Computed values

Within r2SCAN+rVV10, Bi2ZrO5 [P21/c] is found to have a theoretical density of 8.22 g/cm^3, a signed distance to the hull of all other phases (positive above) of 19 meV per atom and a cohesive energy of 5.41 eV per atom. YB3O6 (yttrium metaborate) [I-42d] was studied in r2SCAN+rVV10, where its atomic volume equals 10 Å³ per atom.